crystal; symmetry; functional; result
Zn3O; C2; r2SCAN meta-GGA; volume 13 Å³ per atom
Au₂RuO₅; Pbam; r2SCAN meta-GGA; net moment 0.0 μB per atom